* Pt1 Te4 W1 [P2/m]: DFT-LDA (remark: doubtful: it includes the strain energy of another functional's geometry) E_form -0.04 eV atom⁻¹